{"formula": "an isolated pair of neutral H and Cs atoms", "case": "lowest electronic state found, relative to the separate atoms", "xc": "scalar-relativistic CCSD(T)", "remark": "not checked against measurements; less sure, as one determinant describes the pair poorly", "two-body interaction energy at 0.3 Å separation [eV]": 497.3}
{"formula": "gas-phase reaction SbFBr⁻ → SbF + Br⁻", "xc": "ωB97M-V//ωB97X-D3(BJ)", "remark": "not checked against measurements; a ground state's spin is unsure", "dissociation energy D_0 [eV]": 1.21}
{"formula": "In-Zn-O in the amorphous phase (In:Zn at. ratio 1:3)", "case": "Zn atom (bonded to 4 O at 1.92 to 2.15 Å), melt-quench model no. 3, without defects", "xc": "LAK on r2SCAN geometries", "remark": "such values missed their lab check; a learned potential made the glass", "⁶⁷Zn NMR quadrupolar coupling parameter C_Q [MHz]": -25.5}
{"formula": "3C-SiC", "sg": "F-43m, cubic", "case": "diffusion of silicon-site nitrogen via silicon vacancies, path: the lowest for long-range travel, charge -1", "xc": "r2SCAN meta-GGA", "remark": "a rival form or path lies close; not checked against measurements", "Em(ΔV/V0 = -1.5%, hydrostatic strain) [eV]": 6.292, "Em(ΔV/V0 = +1.5%, hydrostatic strain) [eV]": 5.902, "minimum hopping barrier among orientations at ε_biaxial = -2% in the (001) plane [eV]": 6.310, "minimum hopping barrier among orientations at ε_biaxial = +2% in the (001) plane [eV]": 5.736, "Em under [110] uniaxial stress at -1% strain (most favourable orientation) [eV]": 5.985, "Em under [110] uniaxial stress at +1% strain (most favourable orientation) [eV]": 5.940}